First-principles data

Compound  Space group  Method  Remark  Calculated bandgap energy [eV]
C1 Ge1 Sn1 Y4  Cmcm  hybrid DFT (HSE06)  -  0.0
Ba1 H6 N3 Rb1  C2/c  hybrid DFT (HSE06)  -  3.5
Br5 La2  P2_1/m  hybrid DFT (HSE06)  -  1.0
BaMnP2Se8  P-3  hybrid DFT (HSE06)  -  0.0
Au1 Li2 Sn1  F-43m  DFT (r2SCAN)  -  0.0
Ba2 Pb1 Te3  Immm  hybrid DFT (HSE06)  -  2.2
GaV4N2S  P-6m2  hybrid DFT (HSE06)  -  0.0
Cr1 Cs1 S4 Sr1  P2_1/m  r2SCAN+rVV10  -  0.0
RbTl4F12  Im-3m  DFT (r2SCAN)  -  0.0
F8 O1 Sb2  P2/c  hybrid DFT (HSE06)  -  4.7
F5 K2 Na2  C2/m  hybrid DFT (HSE06)  -  2.6
Ba3Si2P4  C2/c  hybrid DFT (HSE06)  -  1.1
Al3 Ir1 Mg2  P6_3/mmc  DFT (r2SCAN)  -  0.0
dirubidium uranium hexachloride  C2/m  r2SCAN+U  -  1.9
Br8 Pa1 Pb1 Tl2  P2/m  hybrid DFT (HSE06)  -  3.2
Ca4 Ce1 N4  C2/m  hybrid DFT (HSE06)  -  1.1
Np1 Pd1 S3 Tl1  P2_1/m  hybrid DFT (HSE06)  -  0.0
F6 Hg1 Li1 Rb1  P312  hybrid DFT (HSE06)  -  2.5
RbLiSrCl4  P21/m  hybrid DFT (HSE06)  -  6.4
C8H14ClGaN6S2  P-1  hybrid DFT (HSE06)  -  2.3
BiVO4  C2  hybrid DFT (HSE06)  -  4.3
Li3 Mg2 O6 Sb1  C2/m  hybrid DFT (HSE06)  -  5.7
Si2C2H3Cl5  P-1  r2SCAN+rVV10  -  5.6
Ca2 F2 O2  C2/m  hybrid DFT (HSE06)  -  5.8
C13H11ClO3S  P-1  hybrid DFT (HSE06)  -  4.5
Br1 Cs1 Hg1  Fmmm  hybrid DFT (HSE06)  -  1.1
Cu1 F12 Hg3 Rb4  I4/mmm  r2SCAN+U  -  1.5
Br6 Ho1 In1 Sr1  P-31c  hybrid DFT (HSE06)  4f levels left out  3.9
CH3O4PZn  R-3  hybrid DFT (HSE06)  -  6.8
C9H12N2O3S  P-1  hybrid DFT (HSE06)  -  3.8
Fe6 Ni1 Pt5  Immm  hybrid DFT (HSE06)  -  0.0
Ga2 Ni4 Sc1 Ti1  P-6m2  DFT (r2SCAN)  -  0.0